Simulation summary

bare Cu(111), reaction MoCl4* → MoCl3* + Cl* (further dissociation; following MoCl5 → MoCl4* + Cl*; the grafted Mo is bonded to three Cu of the surface), 0.88 nm² cell by r²SCAN+rVV10 (remark: not checked against measurements; a lower path may exist; the saddle may be that of another motion) → activation energy 0.54 eV, reverse activation energy 0.00 eV
clean Mo(110), etch step CF4(g) → CF3 (on 3 Mo) + F (on 3 Mo) (CF4 breaking its C-F bond), 1.12 nm² surface cell by r²SCAN+rVV10 (remark: not checked against measurements) → intrinsic activation energy (relative to the adsorbed reactant) 1.17 eV, relative energy of the transition state, with the separated reactants as zero 0.96 eV, reverse activation energy 3.14 eV, largest cumulative energy rise between any state and a later one on the reaction pathway 1.17 eV
Ge(110) surface with each topmost Ge atom bonded to one H atom, etch step (*Ge)(*GeH)2GeF + HF(g) → (*Ge)(*GeH)GeF2 + *GeH2 (HF breaking the Ge-Ge chain bond), 1.36 nm² surface cell by HSE06-D3(BJ)//r²SCAN+rVV10 (remark: r2SCAN+rVV10 missed its lab check on barriers) → energy barrier from the adsorbed reactants to the transition state 2.22 eV, transition-state energy minus the sum of the isolated reactant energies 1.81 eV, reverse activation energy 1.25 eV
bare AlN(10-10), etch step CHF3(g) → CF2 (near the surface, with no covalent bond to it) + F (on 1 Al) + H (on 1 N) (CHF3 breaking its C-F bond), 0.93 nm² cell by r²SCAN+rVV10 (remark: not checked against measurements) → energy barrier from the adsorbed reactants to the transition state 0.40 eV, transition-state energy minus the sum of the isolated reactant energies -0.42 eV, reverse activation energy 0.88 eV
OH-terminated 4H-SiC(0001) (one OH per surface Si atom), etch step (*C)3Si(OH) + HBr(g) → (*C)3SiBr + H2O(g) (HBr replacing OH), 0.98 nm² surface cell by RPBE//r²SCAN+rVV10 (remark: r2SCAN+rVV10 missed its lab check on barriers; a higher saddle may lie on the way; on the hexagonally stacked one of this polytype's two terraces; the saddle covers only a later part of the step; the saddle may be that of another motion) → energy barrier from the adsorbed reactants to the transition state 2.26 eV, transition-state energy minus the sum of the isolated reactant energies 2.31 eV, effective barrier (largest energy rise from an earlier to a later state along the pathway, including desorption) 2.31 eV
amorphous HfO2 film surface carrying 6.7 fluorine atoms per nm², ligand transfer F* + In(CH3)3 → CH3* + InF(CH3)2, which hands CH3 to a top Hf atom (originally bonded to 5 F and 1 O), 1.19 nm² surface cell by r²SCAN+rVV10 (remark: this method missed its lab check on barriers; a higher saddle may lie on the way; a lower path may exist; one patch of a glass that a learned potential made; the barrier may be largely the molecule's release from another site; the surface is metastable, as it has a lower form) → intrinsic activation energy (relative to the adsorbed reactant) 0.85 eV, relative energy of the transition state, with the separated reactants as zero -0.35 eV, reverse barrier height referenced to the adsorbed products 0.17 eV
a-SiO2 (4.1 Si-CH3/nm²), etch step (*O)3Si(CH3) + H2O(g) → (*O)3Si(OH) + CH4(g) (H2O replacing CH3), Si site, reactant r(Si-O) = 1.61, 1.64, 1.66 Å and r(Si-C) = 1.84 Å, rupture of the 1.84 Å bond, A_cell = 1.45 nm² by HSE06-D3(BJ)//r²SCAN+rVV10 (remark: r2SCAN+rVV10 missed its lab check on barriers; may include the release of crowding strain; one patch of a glass that a learned potential made; one site of one small amorphous model) → energy barrier from the adsorbed reactants to the transition state 2.27 eV, transition-state energy minus the sum of the isolated reactant energies 1.89 eV, reverse activation barrier with respect to the adsorbed final state 3.16 eV
clean InP(110), reaction H2O(g) → OH* + H* (dissociative adsorption; OH goes to the In atom and H to the P atom) at two top atoms that surface each other across a trough (bare In and bare P), 1.47 nm² cell by RPBE//r²SCAN+rVV10 (remark: r2SCAN+rVV10 missed its lab check on barriers) → Ea (from the adsorbed state) 0.84 eV, energy of the activated complex with the isolated reactants taken as zero 0.36 eV, reverse activation energy 0.19 eV
β-Si3N4(0001) slab capped with 6.0 NH2/nm² and 6.0 NH/nm², etch step (*N)2(*NH)GeF + HF(g) → (*N)2GeF2···*NH2 (HF adding across the Ge-N back bond (to *NH); Ge in place of the reacting Si atom), 1.50 nm² surface cell by HSE06-D3(BJ)//r²SCAN+rVV10 (remark: r2SCAN+rVV10 missed its lab check on barriers; a higher saddle may lie on the way) → energy barrier from the adsorbed reactants to the transition state 1.13 eV, transition-state energy minus the sum of the isolated reactant energies 0.41 eV, reverse activation energy 0.40 eV
otherwise H-covered Si(001)-2×1, with its top two layers of Ge, reaction Cl* + H* → HCl(g) (recombinative desorption) at the two atoms of one dimer (Ge-Cl and Ge-H), 2.36 nm² cell by HSE06-D3(BJ)//r²SCAN+rVV10 (remark: r2SCAN+rVV10 missed its lab check on barriers) → activation energy 1.82 eV, Eb,rev referenced to the adsorbed products 0.06 eV, overall reaction barrier, maximum energy rise from any state to a subsequent state, including product desorption 2.10 eV
bare GaN(000-1)-2×2 surface with Ga adatoms, reaction Ga(CH3)3(g) → Ga(CH3)2* + CH3* (dissociative adsorption; Ga(CH3)2 goes to the N rest atom and CH3 to the Ga adatom) at an adatom and the nearest rest atom (bare Ga and bare N), 1.05 nm² surface cell by r²SCAN+rVV10 (remark: this method missed its lab check on barriers) → activation barrier from the adsorbed state 0.02 eV, ΔE‡ measured from the infinitely separated reactants -2.24 eV, reverse activation energy 1.26 eV
otherwise H-covered Si(001)-2×1, calculated in a cell of four dimers, reaction Cl* + H* → HCl(g) (recombinative desorption) at neighbouring atoms of two dimers in one row (Si-Cl and Si-H), 1.18 nm² surface cell by HSE06-D3(BJ)//r²SCAN+rVV10 with a CCSD(T) cluster correction (remark: r2SCAN+rVV10 missed its lab check on barriers; a lower path may exist; the saddle may be that of another motion) → activation energy 3.19 eV, Eb,rev referenced to the adsorbed products 0.02 eV
amorphous Ta2O5 surface bearing 4.7 OH groups per nm², reaction C4H9S* + H2O → BuSH + OH* at a full inhibitor layer of butanethiol (bound by BuSH + OH* → C4H9S* + H2O; 3.1 per nm²), 1.27 nm² supercell by HSE06-D3(BJ)//r²SCAN+rVV10 (remark: r2SCAN+rVV10 missed its lab check on layers' densities and losses; one patch of a glass that a learned potential made; the slab has a lower form) → Ea from the adsorbed state 0.69 eV, transition-state level, with the zero of energy at the separated reactants -0.09 eV, E(adsorbed products) − E(separated reactants) -0.59 eV, reaction energy to the fully separated products, referenced to the separated reactants 0.26 eV, byproduct desorption energy, E_des 0.84 eV
borophosphosilicate glass with three B and two P to 14 Si (modelled as Si28B6P4O75), reaction Si-O + H2O → Si-OH + H-O of one molecule with one Si-O bond, at one 1.61 Å bond picked as typical, with the attacked Si bonded to 4 O, and the leaving O to 2 Si at an angle of 144° to the bond by r²SCAN+rVV10 (remark: barely checked against measurements; the glass is a bond-switching model; other bonds change too; probably about 0.2 eV too low, to judge by coupled cluster on molecules; includes the molecule's move from another atom, where it may react more easily) → transition-state energy above the molecule's lowest state beside the bond 2.08 eV
Ru(0001) with an ordered (2×2) adlayer of hcp-site O at θ = 1/4, reaction SiH3(NiPr2) → SiH3* + NiPr2* (dissociative adsorption), 1.01 nm² surface cell by r²SCAN+rVV10 (remark: this method missed its lab check on barriers; a barrierless path may exist) → activation barrier from the adsorbed state 0.45 eV, ΔE‡ measured from the infinitely separated reactants -1.13 eV
amorphous MoO3 slab with a surface OH density of 4.1 per nm², modeling the native oxide on molybdenum, reaction AcOH → OAc* + H* (by O-H scission; AcOH = acetic acid), 1.46 nm² supercell by ωB97M-V//r²SCAN+rVV10 (remark: r2SCAN+rVV10 missed its lab check on barriers; a lower path may exist; one patch of a glass that a learned potential made) → Ea from the adsorbed state 0.63 eV, transition-state level, with the zero of energy at the separated reactants -0.37 eV